1. BePtSe₃ [#63], P = 4 GPa: r2SCAN+rVV10 cell volume per atom 19.7 Å³/atom
2. ZrSnGeSi₃N₈ [#160], ε_[0001] = -1.2%, uniaxial: DFT-PBEsol cell volume per atom 10.2 Å³/atom
3. LiNiSSe [P3m1]: PET-OMat-S (machine-learned potential) cell volume per atom 15.6 Å³/atom
4. CaCuP [#194], (0001) in-plane biaxial strain of +0.75%: DFT-r2SCAN cell volume per atom 18.6 Å³/atom